Computed values

glassy Zn2SiO4, reaction Si-O + NH3 → Si-NH2 + H-O of one molecule with one Si-O bond, one bond selected for low product energy, r = 1.65 Å, CN(attacked Si) = 4 O, CN(leaving O) = 1 Si + 2 Zn, angles to the bond at the leaving atom 119° and 123° by rev-vdW-DF2 on r²SCAN+rVV10 geometries (remark: the same calculation in r2SCAN+rVV10 missed its lab check on reaction energies; a learned potential made the glass; other bonds change too; the search is unsure in glasses with a metal) → reaction energy (from the free gas and the empty glass, negative if favourable) -0.40 eV
bond-breaking step CH3CH2I* → C2H5* + I* on chlorine-precovered ruthenium (0001), 5.9 Cl nm⁻², slab area 1.02 × 10⁻¹⁴ cm² per cell by RPBE//rev-vdW-DF2 (remark: not checked against measurements) → reaction energy (each species adsorbed separately) -0.48 eV